First-principles data

PBEsol with spin–orbit coupling gives C15 Pt2Ca (Fd-3m, no. 227) a root mean square Fermi speed of 0.39 ×10⁶ m/s, a coupling weighted logarithmic mean phonon energy of 12 meV, a coupling weighted root mean square phonon energy of 13 meV, a lambda times mean square phonon energy of 85 meV², a phonon energy below which half of lambda lies of 12 meV and a highest phonon energy of 28 meV.
DFT-r2SCAN gives trigonal AlLaSi2 (P-3m1, no. 164) a root mean square Fermi speed of 0.65 ×10⁶ m/s, a coupling weighted logarithmic mean phonon energy of 22 meV, a coupling weighted root mean square phonon energy of 29 meV, a lambda times mean square phonon energy of 320 meV², a phonon energy below which half of lambda lies of 24 meV and a highest phonon energy of 47 meV.